| Formula | Space group | Case | Method | Computed band gap [eV] |
|---|---|---|---|---|
| ordered Sc₀.₇₅In₀.₂₅N | C2/m | - | HSEsol | 1.99 |
| ordered Ga₀.₇₅Al₀.₂₅P₀.₇₅As₀.₂₅ | Cm | +1.5% strain applied along the [010] axis | r2SCAN+rVV10 | 1.60 |